Computed values

Task: estimate the DFT-PBEsol result for SiSn (P6$_{3}$mc) (+1% biaxial strain in the (0001) plane) (remark: without LO-TO splitting).
Answer: highest-frequency Γ mode without LO–TO splitting 343 1/cm

Q: What does DFT (r2SCAN) give for ZrTiAg (I4mm) (-2% uniaxial strain along [100])?
A: The N(E) within ~0.2 eV of E$_{F}$ is 0.683 states/eV per atom, the average Fermi velocity is 3.322 10⁵ m/s, the energy relative to the unstrained structure is 2.774 meV atom⁻¹ and the σ$_{uniaxial}$ (tensile > 0) is -2.293 GPa.

Task: estimate the hybrid DFT (HSE06) result for Ca2ZrPbO6 (R3).
Answer: calculated bandgap energy 3.96 eV

Task: estimate the hybrid DFT (HSE06) result for SiGe (P$\bar{3}$m1) (+0.75% biaxial strain in the (0001) plane).
Answer: strain along the (0001) plane normal -0.205 %